Simulation summary

We ran QSGW on MgCN<sub>2</sub> in #166 (+1.5% shear strain between [11-20] and [1-100]) and found that its calculated bandgap energy is 7.12 eV.

We ran r2SCANh on rhombohedral perovskite KNbO<sub>3</sub> (+3% shear strain between [11-20] and [1-100]) and found that its calculated bandgap energy is 3.39 eV.

When YPtPdIn in #216 is calculated with PBEsol+DMFT, the largest persistent d-electron local moment in the paramagnet is 0.007 μ_B, the largest unscreened (instantaneous) d-shell local moment is 0.698 μ_B and the QP mass enhancement is 1.005.

When SiBr2Cl in C2/m (at 1 GPa) is calculated with BEEF-vdW, the lowest optical phonon frequency at Γ (imaginary shown as negative) is 23.10 cm-1.